Simulation summary

LiGeNO (space group Pmmn) / r²SCAN / orientationally averaged electronic relative permittivity εr,∞: 4.758 / zero-frequency electronic refractive index (directional average): 2.181
potassium scandium oxide KScO2 (space group P6_3/mmc) / r2SCAN+D3(BJ)-ATM / calculated direct gap Eg,dir: 4.803 eV
L12 PtCo3 / r²SCAN / density of electronic states g(E) within roughly 0.2 eV on either side of the Fermi level: 0.681 states/eV per atom / average vF: 4.158 10⁵ m/s / spin polarization around the Fermi energy: -73.69 % / maximum site-projected spin moment: 2.080 Bohr magnetons
SrSiN2 (space group I-42d) / G0W0+BSE / electron–hole binding energy of the lowest direct excitonic state: 0.395 eV / excitation energy of the lowest-lying bright excitonic state: 4.953 eV / refractive index at 589 nm including excitonic effects: 2.276
B3PAsSb (space group Imm2) / MS0 / orientationally averaged effective hole mass (harmonic average): 0.261 m_e
indium gallium aluminum phosphide InGa2AlP4 (space group P3m1) / GGA-PBEsol (remark: without LO-TO splitting) / ω_max(Γ): 441 1/cm
Na-Li-La-Bi compound NaLi2LaBi2 (space group P-3m1) / HSE / calculated direct gap Eg,dir: 1.311 eV
calcium tantalum germanide CaTaGe (space group P4/nmm) / GGA-PBEsol / softest optical mode frequency at q = 0 (negative if unstable): 122.6 1/cm / basal-plane resistivity due to electron-phonon scattering at 300 K: 24.30 micro-ohm cm / 300 K lattice-scattering resistivity along c: 355.8 micro-ohm cm / electron-phonon coupling parameter: 0.357 / electronic MFP λe (T = 300 K): 6.256 nm
vanadium titanium selenide VTi2Se6 (space group R-3) / HSE06+D3(BJ) / calculated band gap: 0.00 eV
InAl2BP4 (space group R3m) / mBEEF / cell volume per atom: 19.4 Å³/atom
SnZnSe2 (space group R3m) / rVV10 / elastic constant C13: 13.38 GPa / elastic constant C33: 33.96 GPa / elastic constant C44: 7.37 GPa / Voigt-Reuss-Hill Poisson ratio ν_VRH: 0.297
Ag-Pd-Zn compound AgPdZn2 (space group P4/mmm) / WC (remark: doubtful: it includes the strain energy of another functional's geometry) / heat of formation: -0.30 eV per atom
bismuth gallium fluoride BiGaF6 (space group R-3) / DD-r2SCANH+SOC / calculated direct gap Eg,dir: 8.300 eV
scandium indium gallium nitride Sc2InGaN4 (space group P2/m) / HSE / heat of formation: -0.97 eV per atom
SnSSe (space group P-3m1) / r2SCAN+D3(BJ) / D_calc: 5.166 g/cc / average distance from each atom to its closest neighbor: 2.626 Å / cell length a: 3.742 Å / length of lattice vector c: 12.18 Å / ⟨dNN⟩ (Sn site, 6-fold coordination): 2.641 Å; vs experiment: a = 3.708 Å (hexagonal, single crystal, first of two samples)
Mg-Sc-Au-Cu compound MgScAuCu (space group F-43m) / r²SCAN / electrical resistivity at 300 K: 14.8 micro-ohm cm
yttrium silver selenide YAgSe2 (space group C2/m) / GGA-PBEsol / orientationally averaged electronic relative permittivity εr,∞: 8.683 / zero-frequency electronic refractive index (directional average): 2.947
cadmium magnesium selenide CdMg2Se3 (space group Immm) / SG4 (remark: without LO-TO splitting) / ω_max(Γ): 237 1/cm
Y-Cd compound YCd5 (space group F-43m) / BLYP / density of electronic states g(E) within roughly 0.2 eV on either side of the Fermi level: 0.535 states/eV per atom
BaSrCaFeO5 (space group Imm2) / GGA-PBEsol / longest center-to-vertex distance in the Ba coordination polyhedron: 2.889 Å
Li4Sr3SnGeN6 (space group Cm) / GGA-PBEsol / K0: 82 GPa
half-Heusler TiIrSb / mBJ / effective mass of electrons: 0.68 m_e
silver tin lead bromide Ag2SnPbBr6 (space group Cm), (001)-plane biaxial strain: +2% / GGA-PBEsol / strain energy Es: 1.693 meV per atom / average of the two in-plane principal stresses (tension taken as positive): 0.357 GPa
MgAsPN4 (space group Cc) / r2SCAN50+SOC / calculated band gap: 7.02 eV
GeSi5 (space group P3m1), at 1.5 GPa / Tersoff (force field) / cell volume per atom: 20.1 Å³/atom
vanadium platinum silicide V2PtSi2 (space group Immm) / HSE / density of electronic states g(E) within roughly 0.2 eV on either side of the Fermi level: 0.314 states/eV per atom
Sn3PtO8 (space group Immm) / GGA-PBEsol / longitudinal wave velocity of the polycrystalline aggregate: 6.345 km s⁻¹ / transverse elastic wave velocity in the polycrystal: 3.259 km s⁻¹ / Debye characteristic temperature from elastic data: 476.5 K
SrGa2B2N (space group I4/mmm), P = 5 GPa / mBEEF / density of electronic states g(E) within roughly 0.2 eV on either side of the Fermi level: 0.188 states/eV per atom
LaPt (space group P63/mmc) / GGA-PBEsol / basal-plane resistivity due to electron-phonon scattering at 300 K: 20.91 micro-ohm cm / 300 K lattice-scattering resistivity along c: 11.56 micro-ohm cm / electron-phonon coupling parameter: 0.300 / electronic MFP λe (T = 300 K): 9.572 nm
Ga3AlN3P (space group R3m) / r²SCAN / orientationally averaged effective hole mass (harmonic average): 0.379 m_e
Pt-Pd-Al compound Pt2PdAl (space group Fmmm) / GGA-PBEsol / Debye characteristic temperature from elastic data: 298.3 K
SrLiAuGeS2Se2 (space group P1) / GGA-PBEsol / cell volume per atom: 23.0 Å³/atom